Calculated properties

formula	symmetry	system	functional	result
GeSi6C	R3m	at 10 GPa	HSE06	atomic volume 16.6 A^3/atom
WInO4	Cmmm	+3% biaxial strain in the (001) plane	r2SCAN	lowest zone-center optical phonon frequency (negative if imaginary) 104.3 cm^-1
ordered ZnSe0.6S0.2Te0.2	Cm	-	Stillinger-Weber (force field)	compression modulus 75 GPa
Be3Zn2SeTe4	R3m	-1.5% uniaxial strain along [11-20]	r2SCANh	calculated VBM–CBM gap 2.20 eV